According to r²SCAN+rVV10, polar orthorhombic (Pca21) HfO2 with N on 9.38% of the anion sites and compensating vacancies on 4.69% of the O sites (stress-free, Hf32O55N6 cell) has a ⟨ε^S⟩, static relative permittivity of 23.5, a clamped static relative permittivity along a (long axis) of 20.4, a static dielectric tensor component ε22 at constant strain of 22.7 and a static dielectric constant parallel to the polarization axis c at constant strain of 27.6.